Computed values

* aqueous conversion of [Cr(C2H4O7P2)(H2O)4]⁻ (octahedral, quartet, ligand bound by 2 phosphoryl O, protonated at alcohol O) to [Cr(C2H5O7P2)(OH)(H2O)3]⁻ (octahedral, quartet, ligand bound by 2 phosphoryl O, protonated at alcohol O and phosphoryl O), balanced by liquid water; ligand, in any protonation state: 1-hydroxyethane-1,1-diphosphonate: ωB97M-V/SMD//B3LYP-D4 with no outer waters (remark: not checked against measurements) standard Gibbs energy change at 25 °C -4.9 kJ/mol
* the aqueous conversion of [Co(C3H2O4)(OH)(H2O)3]⁻ (octahedral, quartet, ligand bound by 2 carboxyl O) to [Co(C3H2O4)(OH)(H2O)2]⁻ (trigonal bipyramidal, quartet, ligand bound by 2 carboxyl O), balanced by liquid water; ligand, in any protonation state: malonate: ωB97M-V/SMD//B3LYP-D4 with no outer waters (remark: not checked against measurements) standard Gibbs energy change at 25 °C -11.1 kJ/mol
* the aqueous conversion of [Co(HO2)(H2O2)(O2)(H2O)3] (octahedral, quintet, ligand bound by 2 O and 1 OH, protonated at O ×2 and coordinated O) to [Co(HO2)3(H2O)3] (octahedral, singlet, ligand bound by 3 O, protonated at O ×3), balanced by liquid water; ligand, in any protonation state: peroxide: r2SCAN-D4/SMD//B3LYP-D4 with no outer waters (remark: not checked against measurements; a ligand is largely a radical, so the oxidation state is only formal) standard Gibbs energy change at 25 °C -36.0 kJ/mol
* aqueous conversion of [Sb(SO4)(OH)(H2O)2] (seesaw, singlet, ligand bound by 1 sulfuryl O) to [Sb(HSO4)(OH)2(H2O)] (seesaw, singlet, ligand bound by 1 sulfuryl O, protonated at sulfuryl O), balanced by liquid water; ligand, in any protonation state: sulfate: LC-ωPBE-D3(BJ)/SMD//B3LYP-D4 with no outer waters (remark: not checked against measurements) standard Gibbs energy change at 25 °C -3.4 kJ/mol
* aqueous conversion of [Zn(C3H6NO3)(H2O)4]⁺ (octahedral, singlet, ligand bound by 1 amine N and 1 carboxyl O, protonated at alcohol O) to [Zn(C3H6NO3)(H2O)3]⁺ (square pyramidal, singlet, ligand bound by 1 amine N and 1 carboxyl O, protonated at alcohol O), balanced by liquid water; ligand, in any protonation state: L-serinate: ωB97M-V/SMD//B3LYP-D4 with no outer waters (remark: not checked against measurements) standard Gibbs energy change at 25 °C 4.3 kJ/mol
* the aqueous conversion of [Hg(C2O4)(H2O)3] (distorted square pyramidal, singlet, ligand bound by 2 carboxyl O) to [Hg(C2HO4)(OH)] (linear, singlet, ligand bound by 1 carboxyl O, protonated at carboxyl O), balanced by liquid water; ligand, in any protonation state: oxalate: ωB97M-V/SMD//B3LYP-D4 with no outer waters (remark: not checked against measurements) standard Gibbs energy change at 25 °C -2.5 kJ/mol
* aqueous conversion of [La(C2O4)(H2O)7]⁺ (capped square antiprismatic, singlet, ligand bound by 2 carboxyl O) to [La(C2O4)(H2O)6]⁺ (dodecahedral, singlet, ligand bound by 2 carboxyl O), balanced by liquid water; ligand, in any protonation state: oxalate: ωB97M-V/SMD//B3LYP-D4 with no outer waters (remark: not checked against measurements) standard Gibbs energy change at 25 °C -0.2 kJ/mol
* aqueous conversion of [Ti(SO3)(OH)2(H2O)2] (distorted octahedral, singlet, ligand bound by 2 O) to [Ti(SO3)(OH)2(H2O)3] (octahedral, singlet, ligand bound by 1 O), balanced by liquid water; ligand, in any protonation state: sulfite: r2SCAN-D4/SMD//B3LYP-D4 with no outer waters (remark: not checked against measurements) standard Gibbs energy change at 25 °C 19.4 kJ/mol
* aqueous conversion of [Ta(O2)2(OH)(H2O)3] (distorted dodecahedral, singlet, ligand bound by 4 O) to [Ta(O2)2(OH)(H2O)2] (pentagonal bipyramidal, singlet, ligand bound by 4 O), balanced by liquid water; ligand, in any protonation state: peroxide: PBE0-D3(BJ)/SMD//B3LYP-D4 with no outer waters (remark: not checked against measurements) standard Gibbs energy change at 25 °C -6.0 kJ/mol
* aqueous conversion of [Ga(HP2O7)(OH)(H2O)3]⁻ (octahedral, singlet, ligand bound by 2 phosphoryl O, protonated at phosphoryl O) to [Ga(HP2O7)(OH)(H2O)2]⁻ (trigonal bipyramidal, singlet, ligand bound by 2 phosphoryl O, protonated at phosphoryl O), balanced by liquid water; ligand, in any protonation state: pyrophosphate: PBE0-D3(BJ)/SMD//B3LYP-D4 with no outer waters (remark: not checked against measurements) standard Gibbs energy change at 25 °C 2.5 kJ/mol
* the aqueous conversion of [Cu(C2H4N4)(H2O)2]⁺ (T-shaped, singlet, ligand bound by 1 ring N, protonated at ring N) to [Cu(C2H4N4)(H2O)]⁺ (linear, singlet, ligand bound by 1 ring N, protonated at ring N), balanced by liquid water; ligand, in any protonation state: 3-amino-1,2,4-triazole: LC-ωPBE-D3(BJ)/SMD//B3LYP-D4 with no outer waters (remark: not checked against measurements) standard Gibbs energy change at 25 °C -7.4 kJ/mol
* aqueous conversion of [Ga(HO2)3(H2O)2] (trigonal bipyramidal, singlet, ligand bound by 3 O, protonated at O ×3) to [Ga(HO2)3(H2O)3] (octahedral, singlet, ligand bound by 3 O, protonated at O ×3), balanced by liquid water; ligand, in any protonation state: peroxide: PBE0-D3(BJ)/SMD//B3LYP-D4 with no outer waters (remark: not checked against measurements) standard Gibbs energy change at 25 °C 18.8 kJ/mol
* aqueous conversion of [PbF(OH)(H2O)2] (seesaw, singlet) to [PbF(OH)] (bent, singlet), balanced by liquid water: r2SCAN-D4/SMD//B3LYP-D4 with no outer waters (remark: not checked against measurements) standard Gibbs energy change at 25 °C 6.2 kJ/mol
* aqueous conversion of [Co(CHN4)(H2O)5]⁺ (octahedral, quartet, ligand bound by 1 ring N) to [Co(CHN4)(H2O)4]⁺ (trigonal bipyramidal, quartet, ligand bound by 1 ring N), balanced by liquid water; ligand, in any protonation state: tetrazolate: LC-ωPBE-D3(BJ)/SMD//B3LYP-D4 with no outer waters (remark: not checked against measurements) standard Gibbs energy change at 25 °C 13.4 kJ/mol
* [GeF5(H2O)]⁻(aq) → [GeF5]⁻(aq) step (octahedral → TBP, both in the singlet state), balanced by liquid water: ωB97M-V/SMD//B3LYP-D4 with no outer waters (remark: not checked against measurements) standard Gibbs energy change at 25 °C 17.4 kJ/mol
* aqueous conversion of [TiO(C2H4NO2)(OH)2(H2O)]⁻ (distorted octahedral, singlet, ligand bound by 1 amine N and 1 carboxyl O) to [Ti(C2H4NO2)(OH)4]⁻ (octahedral, singlet, ligand bound by 1 amine N and 1 carboxyl O), balanced by liquid water; ligand, in any protonation state: glycinate: r2SCAN-D4/SMD//B3LYP-D4 with no outer waters (remark: not checked against measurements) standard Gibbs energy change at 25 °C -4.5 kJ/mol
* aqueous conversion of [AsO2(HO2)(OH)]⁻ (tetrahedral, singlet, ligand bound by 1 O, protonated at O) to [As(HO2)(OH)5]⁻ (octahedral, singlet, ligand bound by 1 O, protonated at O), balanced by liquid water; ligand, in any protonation state: peroxide: ωB97M-V/SMD//B3LYP-D4 with no outer waters (remark: not checked against measurements) standard Gibbs energy change at 25 °C 28.3 kJ/mol
* aqueous conversion of [Cu(P2O7)(H2O)4]²⁻ (octahedral, doublet, ligand bound by 2 phosphoryl O) to [Cu(P2O7)(H2O)3]²⁻ (square pyramidal, doublet, ligand bound by 2 phosphoryl O), balanced by liquid water; ligand, in any protonation state: pyrophosphate: r2SCAN-D4/SMD//B3LYP-D4 with no outer waters (remark: not checked against measurements) standard Gibbs energy change at 25 °C 16.2 kJ/mol
* the aqueous conversion of [Y(HO2)2(H2O)5]⁺ (distorted tricapped trigonal prismatic, singlet, ligand bound by 2 O and 2 OH, protonated at coordinated O ×2) to [Y(HO2)2(H2O)6]⁺ (capped square antiprismatic, singlet, ligand bound by 2 O and 1 OH, protonated at O and coordinated O), balanced by liquid water; ligand, in any protonation state: peroxide: ωB97M-V/SMD//B3LYP-D4 with no outer waters (remark: not checked against measurements) standard Gibbs energy change at 25 °C 14.7 kJ/mol
* aqueous conversion of [Ca(C2H4NO2)(H2O)5]⁺ (pentagonal bipyramidal, singlet, ligand bound by 2 carboxyl O) to [Ca(C2H4NO2)(H2O)5]⁺ (pentagonal bipyramidal, singlet, ligand bound by 1 amine N and 1 carboxyl O), ligand, in any protonation state: glycinate: r2SCAN-D4/SMD//B3LYP-D4 with no outer waters (remark: not checked against measurements) standard Gibbs energy change at 25 °C -0.2 kJ/mol
* aqueous conversion of [Pb(C2H3O2)(H2O)3]⁺ (square pyramidal, singlet, ligand bound by 2 carboxyl O) to [Pb(C2H3O2)(H2O)4]⁺ (square pyramidal, singlet, ligand bound by 1 carboxyl O), balanced by liquid water; ligand, in any protonation state: acetate: ωB97M-V/SMD//B3LYP-D4 with 12 explicit outer waters and a learned potential's vibrations (remark: not checked against measurements; unsure by about 10 kJ/mol) standard Gibbs energy change at 25 °C 16.0 kJ/mol
* aqueous conversion of [In(C2H3N3)(OH)(H2O)4]²⁺ (octahedral, singlet, ligand bound by 1 ring N, protonated at ring N) to [In(C2H3N3)(OH)(H2O)5]²⁺ (pentagonal bipyramidal, singlet, ligand bound by 1 ring N, protonated at ring N), balanced by liquid water; ligand, in any protonation state: 1,2,4-triazole: ωB97M-V/SMD//B3LYP-D4 with 12 explicit outer waters and a learned potential's vibrations (remark: not checked against measurements; unsure by about 10 kJ/mol) standard Gibbs energy change at 25 °C 3.0 kJ/mol
* aqueous conversion of [Cu(C2H5O7P2)(OH)(H2O)2]²⁻ (square pyramidal, doublet, ligand bound by 2 phosphoryl O, protonated at alcohol O and phosphoryl O) to [Cu(C2H5O7P2)(OH)(H2O)2]²⁻ (square planar, doublet, ligand bound by 1 phosphoryl O, protonated at alcohol O and phosphoryl O), ligand, in any protonation state: 1-hydroxyethane-1,1-diphosphonate: PBE0-D3(BJ)/SMD//B3LYP-D4 with no outer waters (remark: not checked against measurements) standard Gibbs energy change at 25 °C 13.7 kJ/mol
* the aqueous conversion of [MoCl(OH)5]²⁻ (octahedral, triplet) to [MoOCl(OH)3]²⁻ (trigonal bipyramidal, singlet), balanced by liquid water: LC-ωPBE-D3(BJ)/SMD//B3LYP-D4 with no outer waters (remark: not checked against measurements) standard Gibbs energy change at 25 °C 26.4 kJ/mol